Simulation summary

Crystal; Space group; Case; Functional; Remark; Result
B2 IrAl; -; +0.75% biaxial strain in the (111) plane; DFT (r2SCAN); -; "energy relative to the unstrained cell 2.279 meV/atom; mean in-plane stress, positive in tension 3.601 GPa"
rhombohedral Nb2V3Mo; R-3m; -3% biaxial strain in the (0001) plane, other dimensions held; r²SCAN+SOC; -; "energy relative to the unstrained cell 42.39 meV/atom; mean in-plane stress, positive in tension -15.42 GPa"
rhombohedral CsCrTe2; R3m; -0.5% biaxial strain in the (0001) plane; MACE-MPA-0 (machine-learned potential); -; "energy relative to the unstrained cell 0.343 meV/atom; mean in-plane stress, positive in tension -0.331 GPa"
Mn7Ni; Pmmm; +1.5% biaxial strain in the (001) plane; SevenNet-0 (machine-learned potential); -; "energy relative to the unstrained cell 1.523 meV/atom; mean in-plane stress, positive in tension 1.373 GPa"
monoclinic In2TaNbO8; P2; +2.4% biaxial strain in the (010) plane, other dimensions held; PET-MAD-S 1.6 (machine-learned potential); -; "energy relative to the unstrained cell 17.61 meV/atom; mean in-plane stress, positive in tension 9.308 GPa"
rhombohedral ZnSiO3; R32; -1% biaxial strain in the (0001) plane; DFT (PBEsol); -; "energy relative to the unstrained cell 3.168 meV/atom; mean in-plane stress, positive in tension -5.358 GPa"
alpha-CsPbCl3; -; +2% uniaxial strain along [110]; PET-OMAD-S (machine-learned potential); -; "energy relative to the unstrained cell 0.699 meV/atom; uniaxial stress, positive in tension 0.307 GPa"
orthorhombic MnFe5Pd2; Pmmm; +2% biaxial strain in the (001) plane; SevenNet-0 (machine-learned potential); doubtful: it relaxed to a cell whose proportions differ from the given one's by over 8%; "energy relative to the unstrained cell 3.730 meV/atom; mean in-plane stress, positive in tension 2.229 GPa"